First-principles data

Sr₆PaO₈ (No. 225) / hybrid DFT (HSE06) / calculated electronic band gap 1.15 eV
silver chromate (No. 70) / DFT (r2SCAN) / effective mass of electrons along the crystallographic b axis 0.74 m0 / effective mass of electrons along the crystallographic a axis 1.5 m0 / me* along c 2.3 m0
Sc₅Zn₄In (No. 123) / DFT (r2SCAN) / plasma energy ħω_p 3.27 eV / Fermi velocity vF (rms) 3.51 ×10⁵ m/s / product of resistivity and mean free path 17.9 ×10⁻¹⁶ Ω m² / ωp,min 2.01 eV / max. plasma freq. 3.75 eV / ρλ along the most favorable axis 14.1 ×10⁻¹⁶ Ω m²
TiCrMn (Imma) / DFT (r2SCAN) / volume per atom 13.3 Å^3/atom
MgPt₁₅Zn₄ (No. 123) / DFT (r2SCAN) / Fermi-level density of states g(EF) in the presence of SOC 0.96 per eV per atom / cohesive energy with SOC 4.63 eV per atom
Sr₂Rh₂Al (No. 15) / DFT (r2SCAN) / Sr 4d projected DOS at the Fermi level (states/eV per Sr atom) 0.25 / Rh 4d projected DOS at the Fermi level (states/eV per Rh atom) 0.31 / Al 3p projected DOS at the Fermi level (states/eV per Al atom) 0.37
Zr2Ni2InSb (I-42d) / DFT (r2SCAN) / mean Bader basin volume V_Bader of Zr 15.2 Å³ / mean Bader basin volume V_Bader of Ni 17.2 Å³ / mean Bader basin volume V_Bader of In 23.1 Å³ / mean Bader basin volume V_Bader of Sb 26.2 Å³
C₁₆H₁₃IN₂S (No. 2) / r2SCAN+rVV10 / mean Bader basin volume V_Bader of C 10.5 Å³ / mean Bader basin volume V_Bader of H 6.6 Å³ / mean Bader basin volume V_Bader of N 11.6 Å³ / mean Bader basin volume V_Bader of S 26.3 Å³ / mean Bader basin volume V_Bader of I 57.6 Å³